First-principles data

[LAK on r²SCAN geometries] a-Ga-Zn-O (cation ratio Ga:Zn = 1:2), Zn atom (bonded to 4 O at 1.93 to 2.08 Å), melt-quench model no. 6, without defects (remark: such values missed their lab check; a learned potential made the glass): quadrupole coupling C_Q of ⁶⁷Zn = 25.0 MHz